With DFT (LDA), we obtain for HfZrN in #65 (at 8 GPa) a computed band gap of 0.0 eV. With r²SCAN+D3(BJ), we obtain for InBNP in P-6m2 a computed band gap of 0.4 eV.